Q: What does r²SCAN give for the point defect Be_Al in AlWO4 (space group C2/m) (sublattice concentration 1/6) (remark: doubtful)?
A: The energy of substitution is 3.1 eV.

Q: What does r²SCAN give for the (100) PtRh2 surface (space group Pnma) (10.8 Å thick layer)?
A: The vacuum work function is 4.7 eV.

Q: What does r2SCAN+rVV10 give for ScVPd14 (space group P4/mmm)?
A: The mean density of states in a window of roughly ±0.4 eV centred on E_F is 1.075 states/eV per atom, the spin polarisation near the Fermi level is 16.67 % and the largest local magnetic moment (spin contribution) is 1.688 μ_B.

Task: estimate the MACE-MPA-0 (machine-learned potential) result for In2AlGa6Ag3La3 (space group F222).
Answer: bulk modulus B 70 GPa

Task: estimate the GGA-PBEsol result for a (10-10)-oriented slab of AuCaSb (thickness of about 8 Å, with substitution of the outermost Au by In).
Answer: mean density of states in a window of roughly ±0.2 eV centred on E_F 0.619 states/eV per atom

Q: What does MVS give for the (11-20) surface of Ni3Si4 (space group R-3m) (9.0 Å film)?
A: The mean density of states in a window of roughly ±0.2 eV centred on E_F is 0.346 states/eV per atom.

Q: What does DFT-LDA give for the point defect Cl_Se (site 3 of 3) in SnPb4S2Se3 (space group R3m) (sublattice concentration 1/12) (remark: doubtful: it includes the strain energy of another functional's geometry)?
A: The energy of substitution is -0.4 eV.

Task: estimate the rigid-ion Morse (force field) result for the (110) Sn3Mn2O8 surface (space group C2/m) (10.5 Å thick layer).
Answer: surface energy per unit area 1.4 J/m²